Simulation summary

transition-state theory on rev-vdW-DF2//r2SCAN+rVV10 (no better than guessing on published processes) run on uncovered W(110) vs. NH₂/NH-terminated amorphous Si₃N₄ (4.3 and 4.3 per nm² respectively), initial uptake of tetrakis(ethylmethylamido)hafnium after the inhibitor acetylacetone (enol) (100 Pa; a full layer wherever it stays), gas-phase precursor at a pressure of 10 Pa (remark: this method missed its lab check on sticking probabilities; first steps on ideal surfaces, not a film's selectivity; one patch of a glass that a learned potential made; the slab has a lower form; this approach missed its lab check on selectivity) finished: log10 of the uptake rate on W(110) over that on Si3N4 (150 °C) = -24.3, log10 of the uptake rate on W(110) over that on Si3N4 (250 °C) = -20.1, log10 of the uptake rate on W(110) over that on Si3N4 (350 °C) = -17.2